With r2SCAN on r2SCAN+rVV10 geometries, we obtain for an O atom (bonded to C, and to Pd of the surface) of intact adsorbed Mo(CO)6 on uncovered (111) face of palladium (adsorbed at an areal density of 0.95/nm²) (remark: at best metastable, as a reacted form is lower) an initial-state Bader charge of O (no core hole) of -1.12 e, a final-state Bader charge of O, including the core-hole charge of -0.76 e and an extra electrons in the adsorbate's Bader volumes with the core hole relative to the ground state (overestimate of charge transfer) of 0.86.
With r2SCAN molecular dynamics, we obtain for a recoiling Te atom in Sb2Te3 (tetradymite structure, bonded to 3 Sb, 140-atom cell at 0 K, at r2SCAN+rVV10's lattice, kicked about 3° off [0001], 53° from pointing at a bonded neighbour, on a line that passes 2.3 Å from the Te atom 3.8 Å ahead, one trajectory after a recoil of 11.9 eV) a PKA displacement at t = 79.61 fs of 2.66 Å, a PKA displacement at t = 116.38 fs of 3.27 Å, a PKA displacement at t = 176.38 fs of 3.35 Å, a PKA displacement at t = 266.38 fs of 2.80 Å, a PKA displacement at t = 393.88 fs of 1.40 Å and a PKA displacement at t = 591.6 fs of 0.95 Å.
Calculations on an O atom (bonded to 1 In and 2 Zn; 2.85 Å from the defect) at an O vacancy holding one H (charge +1; as H on metal; the missing O was bonded to 3 In and 1 Ga; nearest metals Ga at 1.7 Å, In at 2.4 Å, In at 2.4 Å, In at 2.8 Å and Zn at 3.5 Å) in amorphous phase of In-Ga-Zn-O with 5:1:6 cation stoichiometry with LAK on r2SCAN geometries (remark: such values missed their lab check; a learned potential made the glass) yield a ¹⁷O C_Q of 4.00 MHz.
Calculations on a suspended (10-10)-oriented film, 0.76 nm in thickness, of titanium (P6₃/mmc, hexagonal) (slab of 6 atomic layers cleaved to leave Ti 0.85 Å above the underlying plane on each face) with RPBE on rescaled r2SCAN geometries (remark: a lower magnetic state may have been missed; the relaxation wasn't fully converged; functionals differ widely on its moments) yield a DOS at E_F of 1.54 states/(eV atom).
With r2SCAN, we obtain for an O atom (neighbours Ga at 1.79 Å (which has 4 O), Ga at 1.88 Å (5 O), Ga at 1.99 Å (5 O); 1.44 Å from the defect) at an O vacancy (charge +2; the missing O was bonded to 3 Ga; nearest metals Ga at 1.6 Å, Ga at 2.1 Å, Ga at 2.2 Å, Ga at 3.1 Å and Ga at 3.3 Å) in a-Ga₂O₃ (remark: not checked against measurements; a learned potential made the glass; includes a lasting rearrangement of the glass; without the cell's charged background, about 0.2 eV higher per unit of positive charge; with the core hole its sign may differ) an initial-state O 1s core-level binding energy shift relative to the O average in the defect-free film of 0.28 eV and a change in the atom's initial-state O 1s binding energy on introducing the defect of 0.61 eV.
Calculations on a F(O)-Ti(Hf) pair in hafnium oxide (Pca2₁, orthorhombic) (charge -1, spin 1, on the O site with 3 Hf at a mean 2.10 Å, about C1 symmetry, nucleus: F with 1 Ti at 2.20 Å, 2 Hf at 2.20 to 2.23 Å and 1 O at 2.45 Å, part of the defect, 2.2 Å from the atom with the most spin) with DD-PBE0 on HSE06 geometries (remark: the electron may be partly the host's own) yield an isotropic part of the fluorine-19 hyperfine coupling of -3.26 MHz, a ¹⁹F axial hyperfine parameter (A∥ − a_iso)/2 of -3.24 MHz and a net unpaired spin inside the atomic Voronoi polyhedron of 0.035 electrons.
With rev-vdW-DF2, we obtain for AlH₂I adsorbed on Al-terminated D023-ZrAl₃(110) (remark: this method missed its lab check on binding energies) an adsorption Gibbs free energy ΔG_ads(T, p) at T = 200 °C and p = 10 Pa, harmonic approximation of -0.97 eV, an adsorption Gibbs free energy ΔG_ads(T, p) at T = 300 °C and p = 10 Pa, harmonic approximation of -0.70 eV and an adsorption Gibbs free energy ΔG_ads(T, p) at T = 400 °C and p = 10 Pa, harmonic approximation of -0.43 eV.
Calculations on a Sc(Hf)-Ta(Hf) pair in HZO (Pc, monoclinic) (polar orthorhombic phase, Hf and Zr in alternate (001) planes, charge -1, spin 1/2, about C1 symmetry, nucleus: Sc with 7 O at 2.07 to 2.39 Å, part of the defect, 3.52 Å from the atom with the most spin) with HSE06 yield a net unpaired spin inside the atomic Voronoi polyhedron of 0.001 electrons and an integrated d spin density inside the atomic PAW sphere of 0.001 electrons.
With r2SCAN+rVV10, we obtain for the band of the Hf-O stretch of OH bonded to Ga and Hf (one mode per cell) at the reacting site after the step O-H* + HfCl4 → O-HfCl3* + HCl on amorphous InGaZnO₄ with a surface OH density of 6.9 nm⁻² (A_cell = 1.2 nm²) (remark: not checked against measurements; one small patch, and a learned potential made the glass; the product may have lower forms) an IR intensity per cell with the field normal to the surface of 12 km/mol.
Calculations on one NH3 molecule in As₂Se₃ (amorphous) (at rest in the lowest-energy site of one cell, centered 2.2 Å from the nearest atom of the pristine glass, shortest contact N–As 2.38 Å) with r2SCAN+rVV10 (remark: a learned potential made the glass; counted from a lower form of the glass) yield a net Bader charge on the molecule of 0.10 e, a bond length (maximum over the molecule's bonds) of 1.022 Å, a displacement of the most displaced atom of the amorphous host of 2.51 Å and a deformation energy of the glass of 0.25 eV.
Calculations on the band of the bend of OH bonded to Si (mixed with the motion of the slab's own bonds; the 3rd highest in wavenumber of 3 such; one mode per cell) at the reacting site before the step O-H* + Hf(NEtMe)4 → O-Hf(NEtMe)3* + HNEtMe on amorphous SiO₂ with a surface OH density of 4.1 nm⁻² (A_cell = 1.5 nm²) with r2SCAN+rVV10 (remark: one small patch, and a learned potential made the glass; less sure, as it couples to atoms that were held) yield a proportion of the band due to the named motion of 69 %.
With r2SCAN on HSE06 geometries, we obtain for Tc(Ti) in antiferrodistortive strontium titanate (charge +1, spin 1, about C1 symmetry, nucleus: O with 1 Tc at 1.89 Å, 1 Ti at 2.09 Å and 2 Sr at 2.70 to 2.72 Å, 1.89 Å from the atom with the most spin, mean of 2 alike) (remark: some of the distortion may be the host's own; in a test radical the isotropic part was over 25% off the all-electron value) a ¹⁷O A_iso of -3.86 MHz and an electron–nuclear dipolar coupling constant T for ¹⁷O (A∥ = A_iso + 2T) of -7.48 MHz.
Calculations on the TS of the protolysis MoF₅(g) + N₂H₄(g) → Mo(NH₂NH)F₄(g) + HF(g) (on the doublet potential energy surface) with ωB97X-D3(BJ) yield a magnitude of the imaginary vibrational frequency of 670 cm^-1, a Hirshfeld charge of the first reactant fragment of -0.36 e and a net spin population on the first reactant fragment of 0.99.
With PBE0-D3(BJ)/SMD//B3LYP-D4 with no outer waters and a literature proton hydration energy, we obtain for the aqueous equilibrium [B(C2H4NO2)(OH)2] + H2O ⇌ [B(C2H4NO2)(OH)3]⁻ + H⁺ (ligand, in any protonation state: glycinate) (remark: the same calculation in ωB97M-V/SMD missed its lab check; the method's mean absolute error on like measurements is 4.1 log units) a negative base-10 logarithm of the acid dissociation constant at 25 °C of 13.2.
Calculations on N_O point defect close to the interface of amorphous Al₂O₃ on amorphous InGaZnO₄ (d_int = 6.5 Å (in a-InGaZnO₄, from interface #1)) with HSE06 (remark: one site in one model; shallow levels aren't counted; includes a wider rearrangement of the stack; a more oxidized form may be more stable; its depth differs with its charge) yield an equilibrium trap charge state with E_F at E_v of a-InGaZnO₄ of 5 e.
Calculations on a Ga atom (neighbours O at 1.87, 1.92, 1.96 and 2.02 Å; H at 1.73 Å; nearest metal In at 3.03 Å; 1.73 Å from the defect) at interstitial H (charge -1; as H on metal; nearest metals Ga at 1.7 Å, In at 1.9 Å, In at 2.3 Å, Zn at 3.2 Å and Ga at 3.5 Å) in amorphous phase of In-Ga-Zn-O with 3:1:2 cation stoichiometry with r2SCAN (remark: not checked against measurements; a learned potential made the glass; usually not the lowest form at this charge; without the cell's charged background, about 0.2 eV higher per unit of positive charge; with the core hole its sign may differ) yield an initial-state Ga 1s core-level binding energy shift relative to the Ga average in the defect-free film of 0.28 eV and a change in the atom's initial-state Ga 1s binding energy on introducing the defect of 0.00 eV.
Calculations on the removal of one surface atom as NO(g) on initially bare cubic TaN(100), after replacing 10.4 N per nm² by 2 O each (0.77 nm² cell) with rev-vdW-DF2//r2SCAN+rVV10 (remark: not checked against measurements; a rebuilt layer, which a real surface needn't reach; an upper bound; r2SCAN+rVV10's magnetism here may be an artefact; the slab may be too thin; the starting surface has a lower form) yield a removal energy at the easiest site found, with any ligands taken from the surface of 8.64 eV.
With r2SCAN on HSE06 geometries, we obtain for N on O's site next to Si on Ge's site in rutile GeO2 (P42/mnm) (charge 0, spin 1/2, about C2v symmetry, nucleus: O with 3 Ge at 1.89 to 1.90 Å, 2.51 Å from the atom with the most spin) (remark: in a test radical the isotropic part was over 25% off the all-electron value) a ¹⁷O A_iso of 5.95 MHz and an electron–nuclear dipolar coupling constant T for ¹⁷O (A∥ = A_iso + 2T) of -1.42 MHz.
With HSE06 on r2SCAN geometries, we obtain for an O atom (bonded to 2 Ga and 1 Zn at 1.85 to 1.90 Å) (the lower in coupling of 2 such) in amorphous ternary oxide containing gallium and zinc in a mole ratio of 2 to 1 (pristine structure from quench run 3) (remark: such values missed their lab check; a learned potential made the glass) a ¹⁷O C_Q of 3.73 MHz.
Calculations on the gas-phase dissociative electron attachment e⁻ + AlMe2(hmds) → AlMe2⁻ + hmds (hmds: bis(trimethylsilyl)amido) with B2GP-PLYP-D3(BJ)//ωB97X-D3(BJ) (remark: not checked against measurements) yield a 0 K thermochemical limit for the reaction of 4.15 eV.
Calculations on Mn on Y's site in C-type Y2O3 (on the Y site with 6 O neighbours at a mean 2.28 Å, net spin 4 μB at charge 0 and 5 μB at charge -1) with r2SCAN + one-dimensional multiphonon theory with HSE06 coupling (remark: the carrier changes its orbital on the way; other routes probably dominate; depends on where the coupling is taken; such values missed their lab check badly, and real capture can be far faster) yield an electron capture cross-section σ_n at room temperature via direct multiphonon emission, defect charge q = 0 before capture of 1.3e-19 cm².
With PBEsol on HSE06 geometries, we obtain for a F(O)-La(Zr) pair in zircon-type ZrSiO₄ (charge +1, spin 1/2, about C1 symmetry, nucleus: Zr with 8 O at 2.05 to 2.31 Å, 2.11 Å from the atom with the most spin) (remark: the defect's images may have set the spin's place) a ⁹¹Zr quadrupole coupling constant C_Q of -26.8 MHz and a net unpaired spin inside the atomic Voronoi polyhedron of -0.009 electrons.
Calculations on an O atom (neighbours Zn at 1.89 Å (which has 4 O), Zn at 1.95 Å (4 O), In at 2.09 Å (5 O), Zn at 2.10 Å (5 O)) in amorphous ternary oxide containing indium and zinc in a mole ratio of 1 to 3 (quenched sample no. 7, free of defects, convolved with a 1 eV broadening function, energies calibrated on the observed peak of ZnO) with r2SCAN with half a core hole (remark: not checked against measurements; a learned potential made the glass) yield a σ_peak (O K-edge absorption, 1st of 4 peaks) of 0.71 Mb, a cross section at the 2nd of 4 maxima in the O K-edge NEXAFS of 0.96 Mb, a peak absorption cross section σ_peak at the oxygen K edge (3rd peak out of 4) of 0.85 Mb and an O K-edge XAS peak cross-section (peak 4 of 4) of 0.44 Mb.
With HSE06 on r2SCAN geometries, we obtain for an O atom (bonded to 1 In and 2 Ga at 1.88 to 2.21 Å) in amorphous phase of In-Ga-Zn-O with 2:3:1 cation stoichiometry (pristine structure from quench run 3) (remark: such values missed their lab check; a learned potential made the glass) a ¹⁷O C_Q of 4.00 MHz.